DFT results

Q: What does GGA-PBEsol give for ordered In0.5Ga0.5P0.5Sb0.5 (#25) (+2% (100) biaxial strain)?
A: The energy difference ΔE with respect to the unstrained lattice is 7.866 meV per atom and the average in-plane stress (tensile positive) is 2.353 GPa.

Q: What does r2SCAN+rVV10 give for Pb3SnSTe3 (#160) (+1% axial strain in the [0001] direction)?
A: The energy difference ΔE with respect to the unstrained lattice is 0.426 meV per atom and the uniaxial stress (tension positive) is 0.387 GPa.

Q: What does mBEEF give for ordered PbS0.4Se0.6 (#139) (+3% (001) biaxial strain, out-of-plane dimension fixed)?
A: The theoretical electronic band gap is 0.93 eV.

Q: What does r2SCAN+rVV10 give for Cu3Co4Ge2 (#164)?
A: The magnetic moment is 0.46 μB/atom.